HSE06 on r2SCAN geometries run on low-density amorphous InGaZnO4 (5.24 g/cm³), O atom (neighbours Zn at 1.96 Å (which has 4 O), Ga at 1.97 Å (4 O), Zn at 2.12 Å (3 O), In at 2.32 Å (4 O); 3.11 Å from the defect) at an O vacancy (charge +1; the missing O was bonded to 1 In and 3 Zn; nearest metals In at 1.9 Å, Zn at 2.3 Å, Zn at 2.3 Å, Zn at 2.5 Å and Ga at 3.8 Å) (remark: not checked against measurements; a learned potential made the glass; this form is never the stable one in HSE06) finished: isotropic ¹⁷O hyperfine coupling = -126 MHz, principal ¹⁷O hyperfine value (smallest in size) = -109 MHz, principal ¹⁷O hyperfine value (middle in size) = -110 MHz, principal ¹⁷O hyperfine value (largest in size) = -158 MHz
G0W0@r2SCAN + r2SCAN relaxation energies run on HfO2 (hafnia) (Pca2_1, No. 29), molybdenum at an interstitial site (remark: a lower state may be missing; less sure for a partly filled d or f shell; the host's gap may be too narrow; not converged with the cell's size; not checked against measurements) finished: transition level above valence band (+2/+1) = 3.42 eV, transition level above valence band (+1/0) = 4.26 eV
PBEsol on HSE06 geometries run on corundum (aluminum oxide), complex of oxygen-site carbon and hydrogen at an interstitial site, charge 0, spin 1/2, about C1 symmetry, nucleus: Al with 5 O at 1.84 to 2.03 Å, 1 C at 1.97 Å and 1 H at 2.11 Å, 1.97 Å from the atom with the most spin finished: quadrupole coupling eQVzz/h of ²⁷Al = -8.72 MHz, net spin on the atom (in its Voronoi cell) = 0.032 electrons
TASK on r2SCAN+rVV10 geometries run on zero-bias MIM junction of FE Hf0.5Zr0.5O2(001) (Pca2_1) with W(110) on both sides, film thickness 8 cation layers, ordered cations, bcc W constrained to the film's in-plane lattice, abrupt junctions, one domain, P vs. cubic fluorite, O inserted at the top interface at 1/6 per cation of the last plane (remark: not checked against measurements) finished: difference between the polarities in the two interfaces' mean electron barrier (polarized up minus down) = -0.02 eV
HSE06 + Boltzmann transport with a constant relaxation time run on LiIrSn4 (I4/mcm, No. 140), r²SCAN geometry (remark: the same calculation in r2SCAN missed its lab check on Hall coefficients for a constant mean free path; the mean Hall coefficient's sign depends on the scattering that is assumed; so anisotropic that a polycrystal's value can lie far from the mean) finished: ordinary weak-field Hall coefficient at 295 K (negative if electron-like) (field along a) = 10.9 ×10⁻¹⁰ m³/C, ordinary weak-field Hall coefficient at 295 K (negative if electron-like) (field along c) = 6.19 ×10⁻¹⁰ m³/C, ordinary weak-field Hall coefficient at 295 K (negative if electron-like) (averaged over directions) = 9.36 ×10⁻¹⁰ m³/C
r2SCAN run on O vacancy filled by one H in amorphous In-Ga-Zn oxide, In:Ga:Zn atomic ratio 4:2:3, Zn–H–Zn bridge in charge state +1, bonds of 1.70 and 1.71 Å, min. H···O separation 2.77 Å (remark: a learned potential made the glass; this method's wavenumbers just missed their lab check) finished: highest harmonic wavenumber of H = 1276 cm-1, Bader charge of H = -0.44 e
PBEsol on r2SCAN geometries run on Si(111) with singly terminated top-layer atoms (5.2 per nm² carrying Br instead of H, any others keeping H), recoil ejection of SiBr from the surface, whole SiBr group kicked along the outward surface normal, 3 Si–Si bonds to the surface, group's Si atom 2.23 Å below the topmost atom, 1.15 nm² cell, 0 K (remark: the same calculation in r2SCAN missed its lab check on differences between elements' cohesive energies) finished: frozen-atom removal energy (to take neutral SiBr far away with every atom frozen) = 5.98 eV
HSE06 run on 3R-molybdenum disulphide, cobalt at an interstitial site (remark: a lower state may be missing; less sure for a partly filled d or f shell; this method missed its lab check) finished: transition level above valence band (+1/0) = 1.29 eV, transition level below conduction band (+1/0) = 0.04 eV